In2Ga2PAs2Sb (Pmm2) was studied in MACE-MPA-0 (machine-learned potential), where its energy of formation equals -0.23 eV/atom.
Within PBEsol, ZnSnBi2 (R3m) is found to have an energy of formation of 0.11 eV/atom.
Hf4NbN5 (R-3m) was studied in rSCAN (remark: doubtful: it includes the strain energy of another functional's geometry), where its energy of formation equals -1.84 eV/atom.
RbF (Fm-3m) was studied in RPBE (remark: doubtful: it includes the strain energy of another functional's geometry), where its energy of formation equals -2.47 eV/atom. In experiments on RbF (Fm-3m), the formation enthalpy is -133 kcal/mol, or -2.88 eV/atom (298 K).